DFT results

crystal, method, photon energy at which the absorption coefficient reaches 10 μm⁻¹ [eV], R at 589 nm [%], optical constant n at 589 nm, k at 589 nm, optical constant n at 193 nm, k at 193 nm
rock salt MgTe, M06-SX, 3.301, 24.35, 2.948, 0.000, 2.117, 2.887